Calculated properties

## VS2, sheet, +1.5% uniaxial strain along a shortest lattice vector, other dimensions held
GGA-PBE results
electron affinity: 5.81 eV

## molybdenum(VI) oxide (MoO3), freestanding sheet, both in-plane lattice constants changed by +0.8%
GGA-PBE results
electron affinity: 6.50 eV

## SnGeSe2, freestanding sheet, both in-plane lattice constants changed by +1%
PBEsol+SOC results
remark: doubtful
electron affinity: 3.77 eV

## gallium telluride (GaTe), freestanding sheet
GGA-PBE results
electron affinity: 3.75 eV

## Pb2SSe, sheet
PBE0@PBE results
remark: doubtful
electron affinity: 2.59 eV

## Bi2SeS2, freestanding sheet
PBE+D3 results
electron affinity: 3.83 eV

## SbGaSe2Te, freestanding sheet, both in-plane lattice constants changed by +0.5%
DFT-LDA results
remark: doubtful
electron affinity: 4.60 eV

## Pt2SSe3, freestanding sheet
DFT-LDA results
remark: doubtful
electron affinity: 4.49 eV